Calculated properties

reaction Mo(CH2CHCH2)Cp(CO)2* → MoCp(CO)2* + CH2CHCH2* on Mo(321) precovered with 10.8 H per nm², 1.67 nm² surface supercell | RPBE//rev-vdW-DF2 (remark: an adsorbate's ring lies on the surface, and has nearly left its metal; the reactant is unbound in this method, so this means little; the top lies below the separated reactants or products) | energy barrier for the surface reaction from the adsorbed initial state -0.29 eV
thermal atomic layer deposition of iridium from [Ir(C2H4)2(acac)] and H2 on the Ir(100) surface, doses: 10 Pa for 2 s then 100 Pa for 10 s, with 5 s purges, acac: acetylacetonate | a mean-field microkinetic model on rev-vdW-DF2 (worse than guessing on published processes) (remark: this model missed its lab check; depends on steps whose barriers are unknown; the precursor already loosens a ligand as it lands; the model has no sink for the precursor's carbon, so any that stays limits growth; no sign that the precursor is stable; the precursor may go on decomposing, so the real window may end far lower; the film may be impure) | upper bound of the ALD temperature window, 50–400 °C scan 400 °C
O vacancy with added H and F near the interface of amorphous Al2O3 on β-Ga2O3(-201), within non-crystalline Al2O3, 1.1 Å from interface no. 1 | HSE06 hybrid DFT (remark: one site in one model; a lower structure may be missing; its depth differs with its charge; not checked against measurements) | E_bind (free H and F atom reference, >0 = bound), q = +2 in both initial and final states 9.19 eV | binding energy (positive if bound) relative to a free H atom and a free F atom (Fermi level at the VBM of β-Ga2O3) 9.19 eV | binding energy (positive if bound) relative to a free H atom and a free F atom (Fermi level at mid-gap of β-Ga2O3) 9.19 eV
Ta_2/SiO2(101) (α-cristobalite, 2.4 OSiMe3 nm⁻², 2.4 OH nm⁻²), adsorbed without reacting with the surface | rev-vdW-DF2 (remark: the same calculation in r2SCAN+rVV10 missed its lab check; may include a change of the surface itself; an atom lies within the surface; rests on an intact structure that is metastable against reacting with the surface; the flat form isn't level) | E(heaped or upright) − E(flat-lying) 0.58 eV
amorphous In-Ga-Zn oxide (In:Ga:Zn = 4:1:1), Zn atom (bonded to 4 O; 3.70 Å from the defect) at an O vacancy holding one H (charge -1; as H on metal; the missing O was bonded to 2 In, 1 Ga and 1 Zn; nearest metals In at 1.7 Å, Ga at 1.8 Å, Zn at 2.3 Å, In at 2.5 Å and Zn at 3.8 Å) | r2SCAN meta-GGA (remark: such values missed their lab check; a learned potential made the glass; metals trap two of the electrons, and in HSE06 such forms are almost never as stable as charge +1) | ⁶⁷Zn quadrupolar coupling constant C_Q 19.7 MHz | EFG asymmetry parameter η 0.47
uncovered (111) face of rhodium, C atom (bonded to 3 H, and to 3 Rh of the surface) of intact adsorbed CH3, adsorption density 1.01 nm⁻² | PBEsol ΔSCF on r2SCAN+rVV10 geometries | C 1s core-level binding energy (CLBE, Fermi-level reference, aligned to one measured peak) 284.14 eV
uncovered (111) face of aluminum, surface Al atom (bonded to 6 Al, and to Cl of the adsorbate; 0.3 Å above the adsorbate-free surface's top heavy atom) beside the adsorbed product of the step WCl5 → WCl4* + Cl*, adsorption density 0.91 nm⁻² | r2SCAN+rVV10 (remark: the product may have lower forms) | lower end of the Al–Al bond-length range 2.82 angstrom | longest Al–Al bond length 2.87 angstrom | r(Al_surf–Cl_ads) 2.18 angstrom
β-silicon nitride in P6_3/m, complex formed by a phosphorus atom occupying a silicon lattice site and a magnesium atom occupying a silicon lattice site, charge +1, spin 1, about C1 symmetry, nucleus: Si with 4 N at 1.72 to 1.74 Å, 3.54 Å from the atom with the most spin | DD-PBE0 on HSE06 geometries (remark: the isotropic part lacks core polarization) | isotropic HFCC of ²⁹Si 15.8 MHz | axial component b of the ²⁹Si hyperfine tensor (A∥ = a + 2b) 0.15 MHz
bare Cu(111), band of the symmetric Ru-C stretch of CH bonded to two C and Ru (one mode per cell) at the reacting site after the step RuCp2 → Ru(C5H5)* + C5H5*, 0.9 nm² cell | r2SCAN+rVV10 (remark: such values missed their lab check in r2SCAN+rVV10; the product may have lower forms) | ω_harm 382 cm^-1 | harmonic freq. (deuterated, H → D) 364 cm^-1
initially clean monoclinic HfO2(-111) with 6.9 × 10¹⁴ O atoms per cm² replaced, each by 2 Br atoms, surface unit cell of 1.31 nm² | r2SCAN+rVV10 (remark: a rebuilt layer, which a real surface needn't reach) | mean net atomic charge (Bader) of added Br with 1 Hf neighbours -0.55 e | mean Br-Hf bond distance for added Br coordinated to 1 Hf 2.482 angstrom
wurtzite-type AlN with magnesium substituted on 8.33% and hafnium on 8.33% of the cation sites, (0001) epitaxial film, +3% biaxial strain, alloy modeled by one Al40Mg4Hf4N48 SQS, polarization reversal of 48 formula units along the lowest path found without constraints | DFT-LDA (remark: not checked against measurements) | polarization switching barrier 63.0 meV per formula unit
TiAlN2 in I4_1/amd, bromine interstitial migration, ground state Br on a N site with the N kicked out, highest saddle point for 3D migration, Br coordinated by 4 N, 2 Al and 2 Ti, host Al displaced from lattice sites | r2SCAN meta-GGA | closest Br-N contact 2.06 angstrom | closest Br-Al contact 2.12 angstrom | closest Br-Ti contact 2.24 angstrom | off-center displacement of Br from the vacancy at the nearest ideal Al site 1.29 angstrom | Br hop length 1.39 angstrom
Si-substituted Pca2₁ Hf0.25Zr0.75O2, 3.12% of cation sites, no applied stress, one quasirandom Zr24Hf7SiO64 supercell, single-domain homogeneous reversal, Pbcm-mediated, O crossing from one side of the cation planes to the other | r2SCAN+rVV10 | mean displacement of the anion sublattice relative to the cation sublattice 0.751 angstrom | anion effective charge Z_eff averaged over its displacement -2.03 e
a parallel bilayer of GaSe-type AlS on HfS2 in AbC AbbA stacking, sites lettered from the bottom, anions in capitals, strained to a common lattice | r2SCAN+rVV10 (remark: not checked against measurements) | energy of the top of the valence band measured from the vacuum level on the upper side, at 0.30 of the distance from Γ to K -6.286 eV | proportion of the valence-band-edge state localised in layer 1 from the bottom 11 % | proportion of the valence-band-edge state localised in layer 2 from the bottom 89 % | conduction band edge at M with respect to the vacuum level above the slab -5.103 eV | layer 1 contribution to the CBM (layers counted from the bottom) 99 % | layer 2 contribution to the CBM (layers counted from the bottom) 1 %
non-crystalline In–Ga–Zn oxide with [In]:[Ga]:[Zn] = 3:1:1, Zn atom (bonded to 4 O; 3.91 Å from the defect) at interstitial H (charge -1; as H on metal; nearest metals Zn at 1.6 Å, In at 2.3 Å, In at 2.6 Å, Zn at 3.7 Å and Ga at 3.7 Å) | r2SCAN meta-GGA (remark: not checked against measurements; a learned potential made the glass; usually not the lowest form at this charge; includes a lasting rearrangement of the glass; without the cell's charged background, about 0.2 eV higher per unit of positive charge; with the core hole its sign may differ) | initial-state Zn 1s core-level binding energy shift relative to the Zn average in the defect-free film -0.21 eV | initial-state Zn 1s core-level binding energy shift relative to the same atom in the defect-free structure -0.03 eV
amorphous SiOₓ with x = 1.75 (modelled as Si40O70), reaction Si-Si + H2 → Si-H + H-Si of one molecule with one Si-Si bond, at one 2.35 Å bond picked as typical, with the attacked Si bonded to 3 O and 1 Si, and the leaving Si to 3 O and 1 Si at angles of 105°, 112° and 116° to the bond | r2SCAN on r2SCAN+rVV10 geometries (remark: the same calculation in r2SCAN+rVV10 missed its lab check on reaction energies; the glass is a bond-switching model) | ΔE_r with respect to the isolated gas molecule and the empty glass host (exothermic if < 0) 0.19 eV